Calculated properties

Formula & Space group & System & Method & Remark & ¹⁷O principal hyperfine coupling constant (smallest in magnitude) [MHz] & Intermediate-magnitude principal value of the ¹⁷O hyperfine tensor [MHz] & ¹⁷O principal hyperfine coupling constant (largest in magnitude) [MHz] & Core-polarization contribution to the ¹⁷O isotropic hyperfine coupling constant [MHz] \\
\hline
monoclinic hafnium(IV) oxide & P2₁/c & N–vacancy complex (N_O–V_O), charge 0, spin 1/2, on the O site with 4 Hf at a mean 2.20 Å and the O site with 3 Hf at a mean 2.08 Å, about C1 symmetry, nucleus: O with 3 Hf at 2.05 to 2.12 Å, 3.62 Å from the atom with the most spin & HSE06 & - & -7.88 & -8.07 & -17.1 & 2.21 \\
low quartz (silicon(IV) oxide) & - & Ga–H complex (Ga_Si–Hᵢ), charge +1, spin 1/2, about C1 symmetry, nucleus: O with 1 Si at 1.70 Å and 1 Ga at 1.91 Å, with the most spin & HSE06 & HSE06, which gave the structure, may spread the hole too far & 70.7 & 72.1 & -293 & 102 \\